Formula & System & Functional & Remark & Y 3d5/2 binding energy (referenced to the vacuum level of the adsorbate-free surface, calibrated to one measured line) [eV] \\
\hline
hydroxylated bixbyite Y$_{2}$O$_{3}$(111) surface with 3.1 bridging OH groups per nm² & surface Y atom (bonded to 5 O, and to O of the adsorbate; 1.5 Å below the adsorbate-free surface's top heavy atom; one of 3 alike) beside the adsorbed product of the step OH* + MeSO3H → O3SMe* + H2O, coverage = 0.52/nm2 & PBEsol ΔSCF on r2SCAN+rVV10 geometries & its lab check passed, but had no case like this; its calibration, in a metal, may not carry over; the product may have lower forms; less sure for a transition metal in a compound & 160.05 \\